| Crystal | Symmetry | Case | Method | Remark | Result |
|---|---|---|---|---|---|
| gas-phase dissociative ionization e⁻ + SeH(tBu) → Se(tBu) + H⁺ + 2 e⁻ | - | - | PBE0-D3(BJ)//ωB97X-D3(BJ) | not checked against measurements | minimum energy thermochemically required for the reaction at 0 K 16.78 eV |
| Ru(0001), with a quarter layer of O in hcp hollows (2×2) | - | surface Ru atom (bonded to 9 Ru, and to C and Al of the adsorbate; 1.1 Å below the adsorbate-free surface's top heavy atom) beside intact adsorbed AlMe3, coverage 0.99 per nm² | r²SCAN+rVV10 | partly dissociated, with a bond stretched by over 18%; at best metastable, as a reacted form is lower | shortest Ru–Ru bond length 2.65 Å; longest Ru–Ru bond length 2.75 Å; surface–adsorbate Ru–C bond length 2.29 Å; surface–adsorbate Ru–Al bond length 2.61 Å |
| Ti2N | P42/mnm | Mn migration by the vacancy mechanism, on Ti's site, paired with a vacancy of Ti | RPBE on r²SCAN geometries | the same calculation in r2SCAN missed its lab check | Q at fixed vacancy concentration 1.88 eV |
| methyl-terminated OSG (SiCOH) with Me/Si = 1.0 (Si22C22O33H66 cell) | - | reaction Si-O + HCl → Si-Cl + H-O of one molecule with one Si-O bond, local geometry of one 1.65 Å bond selected for low product-state energy: target Si linked to 3 O and 1 C, outgoing O to 2 Si with a bridging angle of 128° | r²SCAN+rVV10 | not checked against measurements; the glass is a bond-switching model | reactant complex energy with respect to the isolated molecule and the empty glass -0.24 eV |
| O-site N dopant in amorphous InGaZnO (In/Ga/Zn = 2/3/1) | - | charge 0, with N bonded to Ga at 1.92 Å, Zn at 1.93 Å, Zn at 1.95 Å, In at 2.17 Å | r2SCAN | a learned potential made the glass | net atomic charge of that N from Bader analysis -1.31 e |
| α-quartz SiO2 | P3221 | interstitial Cu, net spin 1 μB at charge +2 and 0 μB at charge +1, in a metastable form at charge +1 | DD-r²SCAN | one vibration describes it poorly; such values missed their lab check | Huang–Rhys S of the final charge state +2 after a vertical transition at the geometry of charge state +1 70; effective harmonic phonon energy of the q = +2 potential energy curve in the +2/+1 configuration coordinate diagram 17 meV; Huang–Rhys S of the final charge state +1 after a vertical transition at the geometry of charge state +2 100; effective harmonic phonon energy of the q = +1 potential energy curve in the +2/+1 configuration coordinate diagram 11 meV; emission bandwidth at 0 K for electron capture by a center of charge +2 0.52 eV; free-to-bound emission linewidth at 0 K (hole capture in charge state +1) 0.51 eV |
| borophosphosilicate glass with three B and two P to 14 Si (modelled as Si28B6P4O75) | - | reaction P-O + HF → P-F + H-O of one molecule with one P-O bond, at one 1.56 Å bond picked as typical, with the attacked P bonded to 4 O, and the leaving O to 1 P and 1 Si at an angle of 151° to the bond | PBE0-D3(BJ) on r²SCAN+rVV10 geometries | the same calculation in r2SCAN+rVV10 missed its lab check on reaction energies; the glass is a bond-switching model | energy of reaction from the separated gas molecule and glass, negative when energetically favored -0.30 eV |
| gas-phase reaction GeEt4 + H2O → GeEt3(OH) + C2H6 | - | - | CCSD(T)//PBE0-D3(BJ) | not checked against measurements | enthalpy change of the reaction at 298 K -49.1 kJ mol⁻¹ |
| Sc-doped m-HfO2 (P21/c), 6.25 cat% Sc, with 1.56% compensating O vacancies | - | lattice-matched to the polar phase's (001) plane under +2% biaxial strain, own minimum-energy orientation, cation disorder from a single Hf30Sc2O63 SQS | PBEsol | not checked against measurements | calculated energy band gap (counting any defect levels) 3.6 eV |
| InGaZnO4 (amorphous, low density, 4.75 g/cm³) | - | In atom (with a share of the trapped electrons; neighbours O at 2.17, 2.20 and 2.20 Å; nearest metal Zn at 2.54 Å; 2.87 Å from the defect) at an O vacancy (charge 0; the missing O was bonded to 2 In, 1 Ga and 1 Zn; nearest metals Ga at 2.0 Å, Zn at 2.5 Å, In at 2.6 Å, In at 2.9 Å and Zn at 3.3 Å) | LAK on r²SCAN geometries | such values missed their lab check, which had only other elements; a learned potential made the glass | QCC C_Q for In-115 -300 MHz; quadrupole asymmetry parameter η 0.73 |
| (111) surface of silicon with one H atop every top-layer Si atom | - | etch step (*Si)2SiF2 + HF(g) + NH3(g) → (*Si)SiF3 + *SiH + NH3(g) (HF breaking the Si-Si back bond, with NH3 as the proton's relay; once the site has reacted with 1 HF), surface unit cell of 1.15 nm² | r²SCAN+rVV10 | - | zero-point correction to the activation barrier (from an intermediate) -0.16 eV; zero-point energy correction to the transition-state energy, relative to the separated reactants 0.09 eV; ΔZPE of co-adsorption of both reactants, pre-reaction 0.16 eV; difference in zero-point vibrational energy between the separated products and the separated reactants 0.04 eV |
| adsorbed Si atom on Si-terminated RhSi(001) (MnP structure) | - | unreconstructed surface, lowest-energy termination | r2SCAN | not checked against measurements; its lowest form is Si vacancy plus 2 × Si adatom; a lower form of the defect may exist; this ideal face wouldn't be stable in equilibrium | ΔEf^eff vs. stoichiometric bulk at 300 °C -0.37 eV |
| the gas-phase dissociative ionization e⁻ + InF(NH2) → In(NH2)⁺ + F + 2 e⁻ | - | - | PBE0-D3(BJ)//ωB97X-D3(BJ) | not checked against measurements | minimum energy thermochemically required for the reaction at 0 K 10.92 eV |
| reaction Mo((CH3)3CN)(N(CH3)2)* → Mo((CH3)3CN)* + N(CH3)2* on Mo(321) | - | - | harmonic transition-state theory on rev-vdW-DF2 | this method missed its lab check on barriers | log₁₀(k_−1/s⁻¹), reverse step, per site with θ = 1 for each reacting adsorbate, T = 300 °C 2.3 |
| an isolated pair of neutral Na and Ta atoms | - | lowest electronic state found, spin-unrestricted | scalar-relativistic r²SCAN | - | ⟨S²⟩ value at R = 0.6 Å 2.01; ⟨S²⟩ value at R = 0.7 Å 0.00; ⟨S²⟩ value at R = 0.8 Å 0.00; ⟨S²⟩ value at R = 0.9 Å 0.00; ⟨S²⟩ value at R = 1 Å 0.00; ⟨S²⟩ value at R = 1.1 Å 0.00 |
| wurtzite GaN | P6_3mc | interstitial iridium, N↑ − N↓ equivalent to 0 μB at q = +1 and 1 μB at q = 0 | DD-r²SCAN + one-dimensional multiphonon theory with HSE06 coupling | a lower electronic state was found; from an extrapolated curve; depends on where the coupling is taken; such values missed their lab check badly, and real capture can be far faster | direct non-radiative multiphonon capture cross-section for holes at 300 K, defect initially in charge state 0 3.1e-20 cm² |
| the gas-phase dissociative ionization e⁻ + tBuSH → tBu + SH⁺ + 2 e⁻ | - | parent molecule: tert-butanethiol | B2GP-PLYP-D3(BJ)//ωB97X-D3(BJ) | not checked against measurements | minimum energy thermochemically required for the reaction at 0 K 13.25 eV |
| the gas-phase reaction SiF3N(CH3)2 → SiF3NCH3 + CH3 | - | - | RPBE//PBE0-D3(BJ) | - | molar reaction enthalpy at 298 K 319.7 kJ mol⁻¹ |
| ZnO (space group P63mc) doped with 1.2×10²¹ cm⁻³ Hf (2.78% of the Zn sublattice) | - | periodic dopants in the neutral charge state, lattice vectors of the r2SCAN-relaxed undoped host, spin-orbit effects omitted | TASK on r²SCAN geometries | not checked against measurements | Fermi level relative to the conduction band minimum in the rigid-band model of the undoped host with the same number of electrons 1.615 eV; Fermi-level DOS of the undoped crystal in the rigid-band approximation (RBA) at the same electron density n 3e+21 per eV per cm³ |
| gaseous Sn(NMe2)3⁻ | - | singlet, anion of: tris(dimethylamido)tin | ωB97X-D3(BJ) | - | distance between the central Sn atom and a coordinating N atom 2.121 Å; N-Sn-N bond angle (min.) 90 deg; θ_max(N–Sn–N) 103 deg |
| Pt substituting for one W atom at a depth of 5.1 Å in Si-terminated tetragonal WSi2(112) | - | - | rev-vdW-DF2 | this method missed its lab check on pure metals | substitution energy E_sub (Pt on the W site, elemental solid reference states) 0.96 eV |
| gaseous Al(EtCp)Me | - | name: (ethylcyclopentadienyl)(methyl)aluminium | ωB97M-V//ωB97X-D3(BJ) | - | cation relaxation energy (E_relaxed − E_neutral geometry) -1.17 eV; E(anion, rearranged minimum) − E(anion, neutral geometry) -0.71 eV |
| e + MoOBr2 → O + MoBr2+ + 2e (dissociative ionization, gas phase) | - | - | B2GP-PLYP-D3(BJ)//ωB97X-D3(BJ) | not checked against measurements | minimum energy thermochemically required for the reaction at 0 K 15.21 eV |
| adsorbed Al atom on Al-terminated RuAl(100) (CsCl structure) | - | unreconstructed surface, lowest-energy termination | PBEsol | not checked against measurements; uses lower magnetic states in which it wasn't relaxed | ΔEf^eff vs. stoichiometric bulk at 300 °C 2.03 eV |
| Co | Fm-3m | F–vacancy complex, FM, F coordinated by 9 Co | RPBE | - | F Bader charge -0.71 e; F Bader volume 9.4 Å³; local magnetic moment on F 0.10 μB; change in total magnetic moment relative to the perfect crystal -1.1 μB |
| an isolated pair of neutral Sn and Au atoms | - | lowest electronic state found, classical scattering by the repulsive part of the potential, by centre-of-mass energy | scalar-relativistic MP2 | not checked against measurements | transport cross section at 100 eV 5.75 Å²; transport cross section at 300 eV 3.83 Å² |
| phosphosilicate glass with one P to eight Si (modelled as Si32P4O74) | - | one NH3 molecule, at one cell's bottleneck, in a ring of 8 Si and 8 O atoms, centred 1.89 Å from the nearest atom of the undisturbed glass, closest contact H to O 1.95 Å | PBE0-D3(BJ) on r²SCAN+rVV10 geometries | not checked against measurements; the glass is a bond-switching model; a lower path may be missing | permeation energy barrier ΔE_perm (top of the easiest pathway through the glass, with the free gas as zero) 0.56 eV; bottleneck energy of the easiest diffusion path through the glass, relative to the most stable site 1.29 eV |
| CaPdSi | P2_1/c | r2SCAN-relaxed structure, b < a < c | r²SCAN with spin–orbit coupling + Boltzmann transport with a constant mean free path | not checked against measurements | orbital contribution to the transverse MR ratio (3-axis avg., B·λ = 100 T·nm) 1.9 %; orbital contribution to the transverse MR ratio (3-axis avg., B·λ = 1000 T·nm) 52 %; orbital Δρ/ρ (B ∥ I, three-axis average, Bℓ = 100 T nm) 0.81 %; orbital Δρ/ρ (B ∥ I, three-axis average, Bℓ = 1000 T nm) 18 % |
| the reaction NH* → H* + N* on N-terminated ε-TaN(10-11) | - | - | optB88-vdW//rev-vdW-DF2 | not checked against measurements | reaction energy for separately adsorbed reactants and products -0.07 eV |
| non-crystalline In–Ga–Zn oxide with [In]:[Ga]:[Zn] = 1:4:1 | - | Zn atom (neighbours O at 1.95, 1.97, 2.05 and 2.09 Å; nearest metal Ga at 3.21 Å; 3.27 Å from the defect) at an O vacancy (charge +1; the missing O was bonded to 3 Ga; nearest metals Ga at 1.8 Å, Ga at 2.4 Å, Ga at 2.8 Å, Ga at 2.9 Å and Ga at 3.1 Å) | LAK on r²SCAN geometries | not checked against measurements; a learned potential made the glass; the isotropic part lacks core polarization; this form is never the stable one in HSE06 | isotropic value of the ⁶⁷Zn hyperfine A tensor -1.6 MHz; smallest-magnitude principal value of the ⁶⁷Zn hyperfine tensor -0.4 MHz; principal ⁶⁷Zn hyperfine coupling constant of intermediate magnitude -1.6 MHz; ⁶⁷Zn HFC tensor principal value of greatest magnitude -3.0 MHz |
| Dy2O3 | Ia-3 | Ti on Dy's site, on the 8a site with 6 O neighbours at a mean 2.28 Å | DD-RSH-CAM | less sure for a partly filled d or f shell; the host's gap may be too wide; this method missed its lab check | transition level ε(+1/0) measured from the VBM 4.39 eV; transition level ε(+1/0) measured down from the CBM 2.35 eV; transition level ε(0/−1) measured from the VBM 6.37 eV; transition level ε(0/−1) measured down from the CBM 0.36 eV |
| t-HfO2 (100) slab in vacuum (P42/nmc, 12 cation layers) | - | indices based on a 3.6 × 3.6 × 5.2 Å unit cell, bare surfaces | one-shot HSE06 on r²SCAN+rVV10 orbitals and geometries | not checked against measurements; it may have no barrier to the lower form; only metastable | surface energy σ (mean of both faces) 1.4 J m-2; ΔE vs. bulk monoclinic (P21/c) 428.8 meV per cation |